Simulation summary

Na2Si2O5 in the amorphous state, one H2O molecule | rev-vdW-DF2 on r2SCAN+rVV10 geometries (remark: not checked against measurements; a learned potential made the glass; for the intact gas, which may also react with the glass) | solution energy at the most stable site (relative to the free gas, negative if bound, median of 5 cells) -1.03 eV
Y2Si2O7 in the amorphous state, one Ne atom | r2SCAN on r2SCAN+rVV10 geometries (remark: not checked against measurements; a learned potential made the glass) | solution energy at the most stable site (relative to the free gas, negative if bound, median of 5 cells) 0.11 eV